* scandium digermanide (No. 63): RPBE + Boltzmann transport (remark: the same calculation in r2SCAN missed its lab check) a-axis phonon-limited resistivity at 295 K 21.0 μΩ-cm, b-axis phonon-limited resistivity at 295 K 29.3 μΩ-cm, ρc(295 K), phonon-limited 14.1 μΩ-cm, ρph,avg at 295 K (average over directions) 19.6 μΩ-cm
* LiNi₂Si (No. 225): PBEsol + Boltzmann transport (remark: the same calculation in r2SCAN missed its lab check) phonon-limited electrical resistivity at 295 K 5.92 μΩ-cm, phonon-limited electrical resistivity at 373 K 7.77 μΩ-cm, phonon-limited electrical resistivity at 673 K 14.6 μΩ-cm
* zirconium monophosphide (No. 225): RPBE + Boltzmann transport (remark: the same calculation in r2SCAN missed its lab check; the mean free path is too short for Boltzmann transport to be reliable) phonon-limited electrical resistivity at 295 K 29.4 μΩ-cm, phonon-limited electrical resistivity at 373 K 37.5 μΩ-cm, phonon-limited electrical resistivity at 673 K 66.3 μΩ-cm
* L12 PdCu3 (Pm-3m): RPBE + Boltzmann transport with electron-phonon scattering (remark: the same calculation in r2SCAN missed its lab check) phonon-limited electrical resistivity at 295 K 3.27 μΩ-cm, phonon-limited electron mean free path at 295 K, calculated as ρλ divided by the phonon-limited resistivity 26.1 nm
* MgHg₂ (No. 139): PBEsol + Boltzmann transport with electron-phonon scattering (remark: the same calculation in r2SCAN missed its lab check) a-axis phonon-limited resistivity at 295 K 10.6 μΩ-cm, ρc(295 K), phonon-limited 17.6 μΩ-cm, phonon-limited electrical resistivity at 295 K from the direction-averaged conductivity 12.2 μΩ-cm, phonon-limited electron mean free path at 295 K, calculated as ρλ divided by the phonon-limited resistivity 10.5 nm
* LuAu₂ (No. 139): PBEsol + Boltzmann transport with electron-phonon scattering (remark: the same calculation in r2SCAN missed its lab check) a-axis phonon-limited resistivity at 295 K 8.19 μΩ-cm, ρc(295 K), phonon-limited 7.09 μΩ-cm, phonon-limited electrical resistivity at 295 K from the direction-averaged conductivity 7.79 μΩ-cm, phonon-limited electron mean free path at 295 K, calculated as ρλ divided by the phonon-limited resistivity 19.5 nm
* Ni₃Sn (No. 59), axes a < c < b: r2SCAN + Boltzmann transport with electron-phonon scattering (remark: this method missed its lab check) a-axis phonon-limited resistivity at 295 K 6.89 μΩ-cm, b-axis phonon-limited resistivity at 295 K 9.34 μΩ-cm, ρc(295 K), phonon-limited 7.53 μΩ-cm, phonon-limited electrical resistivity at 295 K from the direction-averaged conductivity 7.79 μΩ-cm, phonon-limited electron mean free path at 295 K, calculated as ρλ divided by the phonon-limited resistivity 13.1 nm
* ZrIr (No. 63): PBEsol + Boltzmann transport (remark: the same calculation in r2SCAN missed its lab check) a-axis phonon-limited resistivity at 295 K 7.94 μΩ-cm, b-axis phonon-limited resistivity at 295 K 40.0 μΩ-cm, ρc(295 K), phonon-limited 15.0 μΩ-cm, ρph,avg at 295 K (average over directions) 13.8 μΩ-cm
* LiIrAl2 (Fm-3m): r2SCAN + Boltzmann transport (remark: this method missed its lab check) phonon-limited electrical resistivity at 295 K 9.72 μΩ-cm, phonon-limited electrical resistivity at 373 K 12.7 μΩ-cm, phonon-limited electrical resistivity at 673 K 23.7 μΩ-cm
* Heusler MgNi₂In: PBEsol + Boltzmann transport with electron-phonon scattering (remark: the same calculation in r2SCAN missed its lab check) phonon-limited electrical resistivity at 295 K 6.09 μΩ-cm, phonon-limited electron mean free path at 295 K, calculated as ρλ divided by the phonon-limited resistivity 12.3 nm
* D022 vanadium trialuminide, D022 structure: r2SCAN + Boltzmann transport (remark: this method missed its lab check) a-axis phonon-limited resistivity at 295 K 37.6 μΩ-cm, ρc(295 K), phonon-limited 26.5 μΩ-cm, ρph,avg at 295 K (average over directions) 33.0 μΩ-cm
* CrB-type YSi (Cmcm): r2SCAN + Boltzmann transport (remark: this method missed its lab check) a-axis phonon-limited resistivity at 295 K 71.3 μΩ-cm, b-axis phonon-limited resistivity at 295 K 37.0 μΩ-cm, ρc(295 K), phonon-limited 11.7 μΩ-cm, ρph,avg at 295 K (average over directions) 23.8 μΩ-cm